Calculated properties

ωB97M-V//ωB97X-D3(BJ) run on gaseous Co(CO)2(NO), name: dicarbonyl(nitrosyl)cobalt (remark: spin-contaminated) finished: contribution of cobalt 3d atomic orbitals to the molecular orbital that loses an electron on vertical ionization = 54 %, contribution of nitrogen 2p atomic orbitals to the molecular orbital that loses an electron on vertical ionization = 19 %, contribution of oxygen 2p atomic orbitals to the molecular orbital that loses an electron on vertical ionization = 16 %, contribution of carbon 2p atomic orbitals to the molecular orbital that loses an electron on vertical ionization = 6 %, r_rms (ionized orbital, vertical ionization) = 1.5 Å